DFT results

When the band of the bend of OH bonded to two Al (mixed with the symmetric Mo-O stretch of O bonded to two Al and Mo; the 3rd highest in wavenumber of 3 such; 2 modes per cell) at the reacting site after the step O-H* + (O)2MoF4* → (O)3MoF3* + HF (earlier: MoF6 binds at O-H and loses F as HF, then the grafted group loses F as HF to another O-H) on hydroxylated α-Al2O3(0001) slab bearing 15.3 bridging OH per square nanometer of surface (1.4 nm² cell) is calculated with r²SCAN+rVV10 (remark: such values missed their lab check in r2SCAN+rVV10; the product may have lower forms), the lowest harmonic frequency in the band is 820 cm⁻¹, the maximum harmonic wavenumber among the band's modes is 843 cm⁻¹, the harmonic vibrational frequency for an electric field normal to the surface is 842 cm⁻¹ and the ν̃_harm for in-plane polarised light is 829 cm⁻¹.
We ran r²SCAN+rVV10 on the band of the Si-N stretch of NH2 bonded to Si (mixed with the motion of the slab's own bonds; 4 modes per cell) at the reacting site after the step Mo(CO)6 → Mo(CO)5* + CO on β-Si3N4(0001) with 6.0 NH2/nm² and 6.0 NH/nm² (1.5 nm² cell) (remark: such values missed their lab check in r2SCAN+rVV10; the product may have lower forms) and found that its lowest harmonic frequency in the band is 823 cm⁻¹ and its maximum harmonic wavenumber among the band's modes is 863 cm⁻¹.
We ran r²SCAN+rVV10 on the band of the skeletal bend at C bonded to Ni and O (mixed with the skeletal bend at Ni bonded to three C and three Rh; 2 modes per cell) at the reacting site after the step Ni(CO)4 → Ni(CO)3* + CO* on clean (111) surface of rhodium (1.0 nm² cell) (remark: such values missed their lab check in r2SCAN+rVV10; the product may have lower forms) and found that its lowest harmonic frequency in the band is 398 cm⁻¹ and its maximum harmonic wavenumber among the band's modes is 414 cm⁻¹.
We ran r²SCAN+rVV10 on the band of the rock of CH3 bonded to Si (the higher in wavenumber of 2 such; 2 modes per cell) at the reacting site after the step O-H* + O-SiMe2(NMe2)* → (O)2SiMe2* + HNMe2 (earlier: SiMe2(NMe2)2 binds at O-H and loses NMe2 as HNMe2) on a-InGaZnO4 with 6.9 surface OH sites per nm² (1.2 nm² cell) (remark: such values missed their lab check in r2SCAN+rVV10; one small patch, and a learned potential made the glass; the product may have lower forms) and found that its lowest harmonic frequency in the band is 835 cm⁻¹ and its maximum harmonic wavenumber among the band's modes is 851 cm⁻¹.
When the band of the bend of GeH bonded to three Ge (2 modes per cell) at the reacting site after the step AsH3(g) → AsH2* + H* (at the two atoms of one dimer (bare Ge and bare Ge)) on bare germanium (001) surface with a 2×1 reconstruction (2.6 nm² cell) is calculated with r²SCAN+rVV10 (remark: the product may have lower forms), the lowest harmonic frequency in the band is 545 cm⁻¹ and the maximum harmonic wavenumber among the band's modes is 562 cm⁻¹.
When the band of the Si-O stretch of OH bonded to Si (mixed with the motion of the slab's own bonds; the lower in wavenumber of 2 such; 4 modes per cell) at the reacting site before the step O-H* + SiMe3(NMe2) → O-SiMe2(NMe2)* + CH4 on a-SiO2 with 4.1 surface OH sites per nm² (1.5 nm² cell) is calculated with r²SCAN+rVV10 (remark: such values missed their lab check in r2SCAN+rVV10; one small patch, and a learned potential made the glass), the lowest harmonic frequency in the band is 917 cm⁻¹, the maximum harmonic wavenumber among the band's modes is 998 cm⁻¹, the harmonic vibrational frequency for an electric field normal to the surface is 992 cm⁻¹ and the ν̃_harm for in-plane polarised light is 952 cm⁻¹.
We ran r²SCAN+rVV10 on the band of the rock of CH3 bonded to C (4 modes per cell) at the reacting site after the step Ru(dmbd)(CO)3 → Ru(dmbd)(CO)2* + CO* (dmbd = 2,3-dimethylbutadiene) on clean (110) surface of tungsten (1.1 nm² cell) (remark: such values missed their lab check in r2SCAN+rVV10; the product may have lower forms) and found that its lowest harmonic frequency in the band is 1001 cm⁻¹ and its maximum harmonic wavenumber among the band's modes is 1033 cm⁻¹.
When the band of the wag of NH2 bonded to Si (2 modes per cell) at the reacting site after the step N-H* + HfCl4 → N-HfCl3* + HCl on Si(100)-(2×1) surface made up of H–Si–Si–NH2 dimers with all NH2 groups on one side of the row (1.2 nm² cell) is calculated with r²SCAN+rVV10 (remark: the product may have lower forms), the lowest harmonic frequency in the band is 483 cm⁻¹, the maximum harmonic wavenumber among the band's modes is 516 cm⁻¹, the harmonic vibrational frequency for an electric field normal to the surface is 514 cm⁻¹ and the ν̃_harm for in-plane polarised light is 483 cm⁻¹.
When the band of the umbrella of CH3 bonded to N (mixed with the antisymmetric deformation of CH3 bonded to N; 7 modes per cell) at the reacting site after the step Hf(NMe2)4 → Hf(NMe2)3* + NMe2* on bare (10-10) surface of AlN (0.9 nm² cell) is calculated with r²SCAN+rVV10 (remark: the product may have lower forms), the lowest harmonic frequency in the band is 1385 cm⁻¹ and the maximum harmonic wavenumber among the band's modes is 1455 cm⁻¹.
We ran r²SCAN+rVV10 on the band of the bend of CH bonded to two C and Ru (mixed with the C-C stretch of CH bonded to two C and Ru; the highest in wavenumber of 6 such; 2 modes per cell) at the reacting site after the step RuCp2 → Ru(C5H5)* + C5H5* on Ir(111)-(2×2)-O (fcc hollow, 1/4 ML) (1.0 nm² cell) (remark: such values missed their lab check in r2SCAN+rVV10; the product may have lower forms) and found that its lowest harmonic frequency in the band is 1432 cm⁻¹ and its maximum harmonic wavenumber among the band's modes is 1436 cm⁻¹.
We ran r²SCAN+rVV10 on the band of the C-H stretch of CH bonded to two C and N (2 modes per cell) at the reacting site after the step SiH3(NiPr2) → SiH3* + NiPr2* on clean (110) surface of molybdenum (1.1 nm² cell) (remark: such values missed their lab check in r2SCAN+rVV10; the product may have lower forms) and found that its lowest harmonic frequency in the band is 2665 cm⁻¹ and its maximum harmonic wavenumber among the band's modes is 2679 cm⁻¹.
When the band of the skeletal bend at CH bonded to two C and Ru (the lower in wavenumber of 2 such; 2 modes per cell) at the reacting site after the step RuCp2 → Ru(C5H5)* + C5H5* on bare Ta(110) (1.2 nm² cell) is calculated with r²SCAN+rVV10 (remark: such values missed their lab check in r2SCAN+rVV10; the product may have lower forms), the lowest harmonic frequency in the band is 583 cm⁻¹ and the maximum harmonic wavenumber among the band's modes is 587 cm⁻¹.
When the band of the rock of CH3 bonded to N (mixed with the antisymmetric N-C stretch of CH3 bonded to N; the 3rd highest in wavenumber of 3 such; 2 modes per cell) at the reacting site after the step SiMe3* → SiMe2* + Me* (earlier: SiMe3(NMe2) dissociates at its bond to NMe2) on bare Ru(0001) (1.0 nm² cell) is calculated with r²SCAN+rVV10 (remark: such values missed their lab check in r2SCAN+rVV10; the product may have lower forms), the lowest harmonic frequency in the band is 1039 cm⁻¹ and the maximum harmonic wavenumber among the band's modes is 1067 cm⁻¹.
When the band of the antisymmetric Si-C stretch of CH3 bonded to Si (mixed with the rock of CH3 bonded to Si; 2 modes per cell) at the reacting site after the step O-H* + SiMe3(NMe2) → O-SiMe3* + HNMe2 on hydroxylated m-HfO2(-111) (2.3 terminal OH and 2.3 μ-OH per nm²) (1.3 nm² cell) is calculated with r²SCAN+rVV10 (remark: such values missed their lab check in r2SCAN+rVV10; the product may have lower forms), the lowest harmonic frequency in the band is 683 cm⁻¹ and the maximum harmonic wavenumber among the band's modes is 687 cm⁻¹.
We ran r²SCAN+rVV10 on the band of the umbrella of CH3 bonded to Si (3 modes per cell) at the reacting site after the step O-H* + SiMe3(NMe2) → O-SiMe3* + HNMe2 on TiN(111):O (full layer at next-N sites) with H on 1 in 3 O (0.9 nm² cell) (remark: such values missed their lab check in r2SCAN+rVV10; an idealized termination; the product may have lower forms) and found that its lowest harmonic frequency in the band is 1256 cm⁻¹ and its maximum harmonic wavenumber among the band's modes is 1266 cm⁻¹.
When the band of the bend of GeH bonded to three Si (2 modes per cell) at the reacting site after the step O-H* + SiMe3(NMe2) → O-SiMe3* + HNMe2 on Si0.5Ge0.5(100), with OH on each dimer's Si and H on its Ge, on alternate sides of the row (1.2 nm² cell) is calculated with r²SCAN+rVV10 (remark: one random arrangement of the alloy; the product may have lower forms), the lowest harmonic frequency in the band is 536 cm⁻¹ and the maximum harmonic wavenumber among the band's modes is 566 cm⁻¹.